## Pd2CuGa6 (space group P-3m1)
r2SCAN meta-GGA results
average volume per atom: 17 Å³/atom

## PrCu4Al (space group P-6m2)
r2SCAN meta-GGA results
average volume per atom: 16 Å³/atom

## half-Heusler lanthanum platinum bismuthide
r2SCAN meta-GGA results
average volume per atom: 28 Å³/atom

## Sb2TeCl (space group R-3m)
r²SCAN+rVV10 results
average volume per atom: 32 Å³/atom